Calculated properties

Crystal  Space group  Case  Functional  Remark  Result
HfO$_2$/SiO$_2$ bilayer on (001)-oriented Si$_{0.75}$Ge$_{0.25}$ epitaxially strained to the Si lattice  -  Si atom (bonded to 2 H at 1.48 to 1.50 Å, 1 O at 1.65 Å and 1 Ge at 2.38 Å; bonded to the added H; 0.3 Å into the amorphous SiO2 from the Si0.75Ge0.25/SiO2 interface at the channel's lower face) at interstitial H (charge -1; 1.3 Å into the amorphous SiO2 from the Si0.75Ge0.25/SiO2 interface at the channel's lower face) in a stack  r2SCAN ΔSCF on HSE06 geometries  atoms' shifts narrowly missed their lab check; one small model of the interface; the alloy is an ordered stand-in; the frozen core made Si's shifts 12% too large in test molecules; includes this model's interface dipole  ΔE$_B$(Si 2p) with respect to the mean E$_B$ inside the Si$_{0.75}$Ge$_{0.25}$ without the defect 0.80 eV
SiO$_2$/4H-SiC stack with (0001) and (000-1) interfaces  -  Si atom (bonded to 3 C at 1.83 to 1.88 Å and 1 N at 1.90 Å; bonded to the added N; 1.0 Å into the 4H-SiC from the interface at the Si face (0001) of 4H-SiC) at a C dangling bond (backed by three Si, a C adatom over a second-layer C) with N in place of the C (charge +2; 0.1 Å into the 4H-SiC from the interface at the Si face (0001) of 4H-SiC) in a stack  HSE06 ΔSCF  atoms' shifts narrowly missed their lab check; one small model of the interface; the frozen core made Si's shifts 12% too large in test molecules  ΔE$_B$(Si 2p) relative to the mean E$_B$ inside the 4H-SiC without the defect 2.24 eV
α-aluminum oxide  -  Hf-Si pair (Hf$_{Al}$–Si$_{Al}$), charge -2, atom: Si with 3 O at 1.94 Å and 1 Al at 2.37 Å, part of the defect  PBEsol ΔSCF on r2SCAN geometries  such values missed their lab check; the frozen core may make Si's shifts 10 to 20% too large  Si 2p core-level shift with respect to Si_Al in the +1 charge state -5.45 eV
SiO2 on Si3N4  -  Si atom (bonded to 3 O at 1.63 to 1.65 Å and 1 N at 1.71 Å; 0.0 Å from the defect's centre; 1.0 Å into the amorphous Si3N4 from the interface) at a regular Si atom (as a self-trapping site) (charge -2; 1.0 Å into the amorphous Si3N4 from the interface) in a stack  HSE06 ΔSCF  atoms' shifts narrowly missed their lab check; one small model of the interface; a lower structure may be missing; the frozen core made Si's shifts 12% too large in test molecules  Si 2p CLS vs. mean BE inside defect-free a-Si$_3$N$_4$ -0.48 eV
amorphous ZrO2 on amorphous SiO2  -  Si atom (bonded to 4 O at 1.61 to 1.64 Å; 3.5 Å from the defect's centre; 2.4 Å into the amorphous SiO2 from the interface) at interstitial H (charge +1; 2.0 Å into the amorphous SiO2 from the interface) in a stack  PBEsol ΔSCF on HSE06 geometries  atoms' shifts narrowly missed their lab check; one small model of the interface; the frozen core made Si's shifts 12% too large in test molecules  Si 2p CLS vs. mean BE inside defect-free a-SiO$_2$ -0.06 eV; initial-state Si 2p CLS vs. the mean line of the defect-free a-SiO$_2$ interior 0.19 eV; final-state contribution to the Si 2p core-level shift relative to the mean line inside defect-free amorphous SiO$_2$ -0.25 eV
quartz-type germania  -  Si-Y pair (Si$_{Ge}$–Y$_{Ge}$), charge -1, atom: Si with 4 O at 1.58 to 1.65 Å, part of the defect  PBEsol ΔSCF on r2SCAN geometries  such values missed their lab check; the frozen core may make Si's shifts 10 to 20% too large  Si 2p core-level shift with respect to Si_Ge in the 0 charge state -1.16 eV
monoclinic HfO2  P21/c  Si on Hf's site next to Si on Hf's site, charge -2, atom: Si with 3 O at 1.76 to 1.81 Å, part of the defect  PBEsol ΔSCF on r2SCAN geometries  such values missed their lab check; the frozen core may make Si's shifts 10 to 20% too large  Si 2p core-level shift with respect to Si_Hf in the 0 charge state -2.80 eV
amorphous SiO2 on amorphous InGaZnO4 (model 2)  -  Si atom (bonded to 4 O at 1.62 to 1.65 Å; 2.8 Å from the defect's centre; 1.1 Å into the amorphous SiO2 from the interface) at an O vacancy with added H (charge +1; 1.0 Å into the amorphous InGaZnO4 from the interface) in a stack  HSE06 ΔSCF  atoms' shifts narrowly missed their lab check; one small model of the interface; includes a wider rearrangement of the stack; the frozen core made Si's shifts 12% too large in test molecules  Si 2p CLS vs. mean BE inside defect-free a-SiO$_2$ 0.63 eV
SiO$_2$ on (001)-oriented Si$_{0.75}$Ge$_{0.25}$ strained to match the silicon lattice  -  Si atom (bonded to 3 Si at 2.34 to 2.35 Å and 1 Ge at 2.41 Å; 2.4 Å from the defect's centre; 7.5 Å into the Si0.75Ge0.25 from the interface) at interstitial H (charge -1; 8.7 Å into the Si0.75Ge0.25 from the interface) in a stack  PBEsol ΔSCF on HSE06 geometries  atoms' shifts narrowly missed their lab check; one small model of the interface; the alloy is an ordered stand-in; the frozen core made Si's shifts 12% too large in test molecules  Si 2p chemical shift relative to the same atom in the absence of the defect -0.36 eV; initial-state component of the Si 2p CLS vs. the same atom in the defect-free cell -0.35 eV; final-state (screening) contribution to the Si 2p binding energy shift relative to the same atom in the defect-free structure -0.01 eV
4H-SiC  P63mc  S on C's site next to Si on C's site, 4H polytype, charge +2, on the C site with 4 Si at 1.89 Å, atom: Si with 4 Si at 2.13 to 2.16 Å, part of the defect  r2SCAN ΔSCF  such values missed their lab check; the frozen core may make Si's shifts 10 to 20% too large  Si 2p core-level shift with respect to the site-averaged pristine bulk value -2.24 eV; initial-state Si 2p binding-energy shift with respect to the Si site average in the pristine crystal -1.94 eV; final-state contribution to the Si 2p core-level shift relative to the average over Si sites in the perfect crystal -0.30 eV
HfO$_2$/Si(001)  -  Si atom (bonded to 1 P at 2.33 Å and 3 Si at 2.37 to 2.42 Å; bonded to the added P; 1.6 Å into the Si from the interface) at a Si dangling bond (backed by two Si and one O) with P in place of the Si (charge 0; 0.4 Å into the Si from the interface) in a stack  PBEsol ΔSCF on HSE06 geometries  atoms' shifts narrowly missed their lab check; one small model of the interface; the frozen core made Si's shifts 12% too large in test molecules  silicon 2p core-electron binding energy relative to its average inside the Si with the defect absent 0.23 eV; Si 2p initial-state shift with respect to the average binding energy in the interior of the silicon without the defect 0.22 eV; total minus initial-state Si 2p binding energy shift, both relative to the interior average of the defect-free Si 0.01 eV
Si$_2$N$_2$O/Si(001)  -  Si atom (bonded to 4 N at 1.69 to 1.89 Å; 2.8 Å from the defect's centre; 0.9 Å into the amorphous Si2N2O from the interface) at an N vacancy (charge +1; 3.2 Å into the amorphous Si2N2O from the interface) in a stack  HSE06 ΔSCF  atoms' shifts narrowly missed their lab check; one small model of the interface; the frozen core made Si's shifts 12% too large in test molecules; includes this model's interface dipole  silicon 2p core-electron binding energy relative to its average inside the Si with the defect absent 3.19 eV
SiO$_2$/Si(110)  -  Si atom (bonded to 1 O at 1.66 Å and 3 Si at 2.35 to 2.39 Å; 5.2 Å from the defect's centre; 1.0 Å into the Si from the interface) at interstitial H (charge -1; 1.3 Å into the amorphous SiO2 from the interface) in a stack  PBEsol ΔSCF on HSE06 geometries  atoms' shifts narrowly missed their lab check; one small model of the interface; the frozen core made Si's shifts 12% too large in test molecules  Si 2p chemical shift relative to the same atom in the absence of the defect -0.19 eV; initial-state component of the Si 2p CLS vs. the same atom in the defect-free cell -0.18 eV; final-state (screening) contribution to the Si 2p binding energy shift relative to the same atom in the defect-free structure -0.01 eV
HfSiO4  I41/amd  P on Si's site next to a vacancy of Si, charge -3, atom: Si with 6 O at 1.79 to 1.81 Å, part of the defect  r2SCAN ΔSCF  such values missed their lab check; the frozen core may make Si's shifts 10 to 20% too large  Si 2p BE shift vs. pristine crystal -0.86 eV; initial-state term of ΔE$_B$(Si 2p) (defective minus perfect crystal) -0.49 eV; final-state contribution to the Si 2p core-level shift relative to the perfect crystal -0.37 eV
La-doped HfO$_2$/SiO$_2$/Si(001)  -  Si atom (bonded to 1 F at 1.59 Å, 1 O at 1.64 Å and 2 Si at 2.36 Å; bonded to the added F; 0.5 Å into the Si from the Si/SiO2 interface at the channel's lower face) at a Si dangling bond (backed by two Si and one O) with added F (charge 0; 0.2 Å into the amorphous SiO2 from the Si/SiO2 interface at the channel's lower face) in a stack  HSE06 ΔSCF  atoms' shifts narrowly missed their lab check; one small model of the interface; the frozen core made Si's shifts 12% too large in test molecules  Si 2p chemical shift relative to the same atom in the absence of the defect 0.86 eV
Si4O5N2 on Si(001)  -  Si atom (bonded to 1 H at 1.47 Å, 1 N at 1.71 Å and 2 Si at 2.33 to 2.35 Å; bonded to the added H; 1.2 Å into the Si from the interface) at interstitial H (charge -1; 0.1 Å into the amorphous Si4O5N2 from the interface) in a stack  HSE06 ΔSCF  atoms' shifts narrowly missed their lab check; one small model of the interface; the frozen core made Si's shifts 12% too large in test molecules  silicon 2p core-electron binding energy relative to its average inside the Si with the defect absent 0.04 eV
Si3N4 on Si(001)  -  Si atom (bonded to 3 N at 1.72 to 1.86 Å and 1 Si at 2.46 Å; 3.5 Å from the defect's centre; 0.3 Å into the amorphous Si3N4 from the interface) at interstitial H (charge +1; 0.4 Å into the Si from the interface) in a stack  HSE06 ΔSCF  atoms' shifts narrowly missed their lab check; one small model of the interface; the frozen core made Si's shifts 12% too large in test molecules  Si 2p chemical shift relative to the same atom in the absence of the defect 0.36 eV
gallium(III) nitride  -  In-Si pair (In$_{Ga}$–Si$_{Ga}$), charge +1, atom: Si with 4 N at 1.76 to 1.79 Å, part of the defect  r2SCAN ΔSCF  such values missed their lab check; the frozen core may make Si's shifts 10 to 20% too large  Si 2p core-level shift with respect to Si_Ga in the +1 charge state -0.06 eV; initial-state component of the Si 2p XPS chemical shift, referenced to silicon substituting for gallium in the +1 charge state -0.06 eV; final-state screening term in ΔE$_B$(Si 2p) relative to Si_Ga(q = +1) 0.00 eV
cubic boron arsenide  -  As-Si pair (As$_{B}$–Si$_{B}$), charge -1, atom: Si with 5 As at 2.27 to 2.52 Å, part of the defect  HSE06 ΔSCF on r2SCAN geometries  such values missed their lab check; one k-point can split like atoms by about 0.3 eV; the frozen core may make Si's shifts 10 to 20% too large; less sure, as charge may have moved towards the hole  Si 2p core-level shift with respect to Si_B in the +1 charge state -1.48 eV
Si pseudomorphically strained on Si$_{0.75}$Ge$_{0.25}$(001)  -  Si atom (bonded to 3 Si at 2.35 to 2.37 Å and 1 Ge at 2.40 Å; 2.4 Å from the defect's centre; 7.6 Å into the Si0.75Ge0.25 from the other interface) at interstitial H (charge -1; 7.7 Å into the Si0.75Ge0.25 from the interface) in a stack  PBEsol ΔSCF on HSE06 geometries  atoms' shifts narrowly missed their lab check; one small model of the interface; the frozen core made Si's shifts 12% too large in test molecules  ΔE$_B$(Si 2p) with respect to the mean E$_B$ inside the Si$_{0.75}$Ge$_{0.25}$ without the defect -0.27 eV; initial-state Si 2p CLS vs. the mean line of the defect-free Si$_{0.75}$Ge$_{0.25}$ interior -0.27 eV; core-hole relaxation part of the Si 2p chemical shift with respect to the mean line inside the defect-free Si$_{0.75}$Ge$_{0.25}$ 0.00 eV
o-phase Hf$_{0.5}$Zr$_{0.5}$O$_2$(100) on an amorphous SiO$_2$ layer  -  Si atom (bonded to 2 O at 1.65 to 1.74 Å, 1 Hf at 2.60 Å and 1 Zr at 2.76 Å; 1.0 Å from the defect's centre; 0.1 Å into the amorphous SiO2 from the interface) at an O vacancy (charge -2; 0.4 Å into the orthorhombic Hf0.5Zr0.5O2 from the interface) in a stack  PBEsol ΔSCF on HSE06 geometries  atoms' shifts narrowly missed their lab check; one small model of the interface; the alloy is an ordered stand-in; the frozen core made Si's shifts 12% too large in test molecules  Si 2p CLS vs. mean BE inside defect-free a-SiO$_2$ -3.92 eV; initial-state Si 2p CLS vs. the mean line of the defect-free a-SiO$_2$ interior -2.40 eV; final-state contribution to the Si 2p core-level shift relative to the mean line inside defect-free amorphous SiO$_2$ -1.52 eV
a-SiO$_2$/ML-MoS$_2$  -  Si atom (bonded to 4 O at 1.55 to 1.66 Å; 1.6 Å from the defect's centre; 2.4 Å into the amorphous SiO2 from the interface) at an O dangling bond (backed by one Si) (charge -1; 1.5 Å into the amorphous SiO2 from the interface) in a stack  r2SCAN ΔSCF on HSE06+D3(BJ) geometries  atoms' shifts narrowly missed their lab check; one small model of the interface; the frozen core made Si's shifts 12% too large in test molecules  Si 2p chemical shift relative to the same atom in the absence of the defect -2.21 eV
germanium  -  Sb-Si pair (Sb$_{Ge}$–Si$_{Ge}$), at the measured lattice, charge +1, atom: Si with 3 Ge at 2.40 Å and 1 Sb at 2.58 Å, part of the defect  r2SCAN ΔSCF  such values missed their lab check; one k-point can split like atoms by about 0.3 eV; the frozen core may make Si's shifts 10 to 20% too large  Si 2p core-level shift with respect to Si_Ge in the 0 charge state 0.43 eV; initial-state component of the Si 2p XPS chemical shift, referenced to silicon substituting for germanium in the 0 charge state 0.44 eV; final-state screening term in ΔE$_B$(Si 2p) relative to Si_Ge(q = 0) -0.01 eV
Al$_{0.25}$Ga$_{0.75}$N capped with Si$_3$N$_4$ on its polar surfaces  -  Si atom (bonded to 3 N at 1.74 to 1.82 Å and 1 Si at 2.44 Å; 1.8 Å from the defect's centre; 4.6 Å into the amorphous Si3N4 from the interface at the metal face (0001) of Al0.25Ga0.75N) at an N vacancy (charge +1; 5.3 Å into the amorphous Si3N4 from the interface at the N face (000-1) of Al0.25Ga0.75N) in a stack  r2SCAN ΔSCF on HSE06 geometries  atoms' shifts narrowly missed their lab check; one small model of the interface; includes a wider rearrangement of the stack; the frozen core made Si's shifts 12% too large in test molecules  Si 2p chemical shift relative to the same atom in the absence of the defect -0.98 eV
amorphous Al$_2$O$_3$ film on amorphous SiO$_2$  -  Si atom (bonded to 3 O at 1.58 to 1.62 Å and 1 F at 1.70 Å; bonded to the added F; 0.2 Å into the amorphous Al2O3 from the interface) at an O vacancy with added 2 F (charge 0; 0.2 Å into the amorphous Al2O3 from the interface) in a stack  r2SCAN ΔSCF on HSE06 geometries  atoms' shifts narrowly missed their lab check; one small model of the interface; the frozen core made Si's shifts 12% too large in test molecules  Si 2p chemical shift relative to the same atom in the absence of the defect 1.32 eV
aluminum nitride  -  Be-Si pair (Be$_{Al}$–Si$_{Al}$), charge 0, atom: Si with 4 N at 1.74 to 1.80 Å, part of the defect  PBEsol ΔSCF on r2SCAN geometries  such values missed their lab check; the frozen core may make Si's shifts 10 to 20% too large  Si 2p core-level shift with respect to Si_Al in the +1 charge state -0.65 eV
GaN capped with SiO$_2$ on its polar surfaces  -  Si atom (bonded to 3 O at 1.57 to 1.67 Å and 1 N at 1.80 Å; 2.1 Å from the defect's centre; 1.1 Å into the amorphous SiO2 from the interface at the N face (000-1) of GaN) at an O vacancy (charge +2; 1.3 Å into the amorphous SiO2 from the interface at the N face (000-1) of GaN) in a stack  PBEsol ΔSCF on HSE06 geometries  atoms' shifts narrowly missed their lab check; one small model of the interface; includes a wider rearrangement of the stack; the frozen core made Si's shifts 12% too large in test molecules  Si 2p chemical shift relative to the same atom in the absence of the defect 1.26 eV; initial-state component of the Si 2p CLS vs. the same atom in the defect-free cell 1.34 eV; final-state (screening) contribution to the Si 2p binding energy shift relative to the same atom in the defect-free structure -0.08 eV
fully strained Si$_{0.5}$Ge$_{0.5}$ on Si(001)  -  Si atom (bonded to 3 Si at 2.35 to 2.48 Å; 2.1 Å from the defect's centre; 2.4 Å into the Si from the interface) at a Si vacancy (charge 0; 3.4 Å into the Si from the interface) in a stack  r2SCAN ΔSCF on HSE06 geometries  atoms' shifts narrowly missed their lab check; one small model of the interface; the frozen core made Si's shifts 12% too large in test molecules; includes this model's interface dipole  ΔE$_B$(Si 2p) with respect to the mean E$_B$ inside the Si$_{0.5}$Ge$_{0.5}$ without the defect -0.13 eV